When Mo(CO)6 adsorbed on a full inhibitor layer of hexanethiol (bound by HexSH + OH* → C6H13S* + H2O; 4.5 per nm²), less one molecule per cell, on amorphous Al2O3 with 7.2 OH/nm² (supercell area of 1.11 nm²) is calculated with HSE06-D3(BJ)//r2SCAN+rVV10 (remark: not checked against measurements; one patch of a glass that a learned potential made; the slab has a lower form), the ΔE_ads for the molecularly adsorbed state (negative = stable) is -0.58 eV.

We ran ωB97M-V//r2SCAN+rVV10 on acetylacetone (enol) adsorbed on hydroxylated (-111) surface of monoclinic ZrO2, with 4.5 bridging OH groups per nm² (supercell area of 1.33 nm²) (remark: not checked against measurements) and found that its ΔE_ads for the molecularly adsorbed state (negative = stable) is -1.34 eV.

We ran optB88-vdW//r2SCAN+rVV10 on tetrakis(ethylmethylamido)hafnium adsorbed on a full inhibitor layer of butanethiol (bound by BuSH → C4H9S* + ½ H2; 5.7 per nm²) on clean Ru(0001) (supercell area of 1.57 nm²) (remark: not checked against measurements) and found that its ΔE_ads for the molecularly adsorbed state (negative = stable) is -0.91 eV.

We ran HSE06-D3(BJ)//r2SCAN+rVV10 on (cyclopentadienyl)tris(dimethylamido)hafnium adsorbed on a full inhibitor layer of CF3COOH (bound by CF3COOH + NH2* → C2O2F3* + NH3; 3.4 per nm²), less one molecule per cell, on amorphous Si3N4 with surface densities of 4.3 NH2 and 4.3 NH per nm² (supercell area of 1.16 nm²) (remark: not checked against measurements; one patch of a glass that a learned potential made; the slab has a lower form) and found that its ΔE_ads for the molecularly adsorbed state (negative = stable) is -0.94 eV.

When bis(cyclopentadienyl)dimethylhafnium adsorbed on a full inhibitor layer of butylphosphonic acid (bound by BuPO3H2 → PC4H10O3* + ½ H2; 5.4 per nm²) on bare W(110) (1.48 nm² cell) is calculated with rev-vdW-DF2//r2SCAN+rVV10 (remark: not checked against measurements), the ΔE_ads for the molecularly adsorbed state (negative = stable) is -0.53 eV.

We ran rev-vdW-DF2//r2SCAN+rVV10 on tetrakis(ethylmethylamido)hafnium adsorbed on a full inhibitor layer of butanethiol (bound by BuSH → C4H9S* + ½ H2; 6.1 per nm²), less one molecule per cell, on clean Cu(111) (supercell area of 1.48 nm²) (remark: not checked against measurements) and found that its ΔE_ads for the molecularly adsorbed state (negative = stable) is -0.58 eV.

When diethyl disulfide adsorbed on amorphous SiO2 with 4.1 OH/nm² (supercell area of 1.45 nm²) is calculated with optB88-vdW//r2SCAN+rVV10 (remark: not checked against measurements; one patch of a glass that a learned potential made; the slab has a lower form), the ΔE_ads for the molecularly adsorbed state (negative = stable) is -1.28 eV.

When tetrakis(dimethylamido)molybdenum adsorbed on a full inhibitor layer of (dimethylamino)trimethylsilane (bound by SiMe3(NMe2) → SiC5H14N* + ½ H2; 2.0 per nm²) on clean Mo(110) (supercell area of 1.54 nm²) is calculated with r2SCAN+rVV10 (remark: not checked against measurements), the ΔE_ads for the molecularly adsorbed state (negative = stable) is -0.62 eV.